crystal; space group; theory; calculated band gap [eV]
Zr2TaIn; P4/mmm; HSE06; 0.00